Calculated properties

## Ni13In9 in C2/m, r2SCAN structure, axes b < c < a
r2SCAN + Boltzmann transport with a constant mean free path results
remark: this method missed its lab check; the bands' parts of the mean Hall coefficient nearly cancel, so unequal scattering could change even its sign
orientation-averaged normal Hall coefficient at 295 K (low field, negative for n-type conduction): -1.07 ×10⁻¹⁰ m³/C

## Co at the Rh Σ11 (113) symmetric tilt GB with [1-10] tilt axis (fcc), one solute atom per 0.84 nm²
PBEsol results
remark: only its sign in r2SCAN was checked against measurements
Rice-Wang embrittlement energy per solute atom, signed negative for embrittlers and positive for cohesion enhancers, solute not redistributed after cleavage: -0.03 eV

## the gas-phase dissociative electron attachment e⁻ + InMe2(OiPr) → InMe(OiPr) + CH3⁻
PBE0-D3(BJ)//ωB97X-D3(BJ) results
remark: not checked against measurements
E_th (thermochemical, 0 K): 2.59 eV

## Q³ α-cristobalite SiO2(101) surface (4.9 SiOH nm⁻²), gain peak (mostly the umbrella of CH3 bonded to Si) in the infrared difference spectrum (after less before, reacting groups only, field normal to the surface, 20 cm-1 line width) of the step O-H* + SiMe3Cl → O-SiMe2Cl* + CH4, 1.6 nm² cell
r2SCAN+rVV10 results
remark: not checked against measurements; the product may have lower forms
IR band strength gained per cell, quoted for a single line with the same peak height: 11 km/mol